First-principles data

formula	case	method	remark	dissociation energy at 0 K [eV]
breakup of free Cr(CO)$_5$(OH$_2$)⁺ into the CO⁺ fragment ion and its neutral partner Cr(CO)$_4$(OH$_2$)	-	ωB97M-V//ωB97X-D3(BJ)	not checked against measurements; far from the other functionals; the double hybrid and the other functionals disagree	8.70
gas-phase dissociation Ni(OH)(dmap)⁻ → Ni(dmap)⁻ + OH	dmap: 1-dimethylamino-2-propoxo	ωB97M-V//ωB97X-D3(BJ)	not checked against measurements; a ground state's spin is unsure	4.47
gas-phase dissociation SbMe2(NEtMe)⁺ → SbMe2⁺ + NEtMe	-	ωB97M-V//ωB97X-D3(BJ)	not checked against measurements	2.50
gas-phase dissociation LaH(OiPr)2⁺ (rearranged) → La(OiPr)2 + H⁺	-	ωB97M-V//ωB97X-D3(BJ)	not checked against measurements	9.58
breakup of free LaCl$_3$(CO)⁺ into the CO⁺ fragment ion and its neutral partner LaCl$_3$	-	ωB97M-V//ωB97X-D3(BJ)	not checked against measurements	4.67
gas-phase dissociation TiCl2(NMe2)2⁺ → TiCl2(NMe2) + NMe2⁺ (rearranged)	-	ωB97M-V//ωB97X-D3(BJ)	not checked against measurements	0.81
the gas-phase dissociation VCl3(NiPr2)⁺ → VCl2(NiPr2) + Cl⁺	-	ωB97M-V//ωB97X-D3(BJ)	not checked against measurements; the double hybrid and the other functionals disagree; the ion is at best metastable	7.79
gas-phase dissociation Co(CO)2(NO)(PMe3)⁺ → Co(CO)(NO)(PMe3) + CO⁺	-	ωB97M-V//ωB97X-D3(BJ)	not checked against measurements; spin-contaminated	8.75
gas-phase dissociation Pd(OH)(Me-amd)⁻ → Pd(Me-amd) + OH⁻	Me-amd: N,N'-dimethylacetamidinato	ωB97M-V//ωB97X-D3(BJ)	not checked against measurements	2.60
gas-phase dissociation SeMe(NiPr2)⁻ (in loosely held pieces) → SeMe + NiPr2⁻	-	ωB97M-V//ωB97X-D3(BJ)	not checked against measurements	1.39
gas-phase dissociation TiCl3(dmae)⁺ (rearranged) → TiCl2(dmae)⁺ + Cl	dmae: 2-dimethylaminoethoxo	ωB97M-V//ωB97X-D3(BJ)	not checked against measurements	1.98
the gas-phase dissociation NbF5(NMe3)⁺ (in loosely held pieces) → NbF5 + NMe3⁺	-	ωB97M-V//ωB97X-D3(BJ)	not checked against measurements	0.30